Computed values

orthorhombic Bi₄O₄TeS (space group Cmmm) | LDA (remark: doubtful: the cell and its end members may not have kept one structure) | excess enthalpy over a mechanical mixture of I4/mmm Bi₂O₂Te and I4/mmm Bi₂O₂S: 21.98 meV per atom